Simulation summary

cubic SrAcB12 [Fm-3m]; r2SCAN; Fermi-level DOS including spin-orbit effects: 0.07 per eV per atom